DFT results

Crystal  Space group  System  Theory  Result
cubic aluminum antimonide (AlSb)  F-43m  Sb PKA, E_PKA = 14.3 eV, one run, T = 0 K, 144 atoms, CN = 4 (Al), initial velocity along [0.32 -0.48 1], 26° off the PKA→bonded neighbor vector, impact parameter b = 1.2 Å to Al 2.4 Å ahead  r2SCAN molecular dynamics  time of maximum potential energy 224.2 fs; distance of the primary knock-on atom (PKA) from its initial position when the potential energy is highest 3.56 angstrom; shortest Al-Al interatomic distance in the supercell during the trajectory 2.61 angstrom; shortest Al-Sb interatomic distance in the supercell during the trajectory 2.11 angstrom; shortest Sb-Sb interatomic distance in the supercell during the trajectory 2.54 angstrom
silica (SiO2)  -  Si PKA, α-quartz prototype, PKA CN = 4 (O), N = 180 atoms, T = 0 K, v_0 along [-0.06 -0.94 1 0.29], 48° to a PKA→neighbor bond, impact parameter b = 1.2 Å for O 1.1 Å downrange, E_PKA = 35.7 eV, single run  r2SCAN molecular dynamics  time of maximum potential energy 98.7 fs; distance of the primary knock-on atom (PKA) from its initial position when the potential energy is highest 5.25 angstrom; shortest O-O interatomic distance in the supercell during the trajectory 1.34 angstrom; shortest O-Si interatomic distance in the supercell during the trajectory 1.32 angstrom; shortest Si-Si interatomic distance in the supercell during the trajectory 2.11 angstrom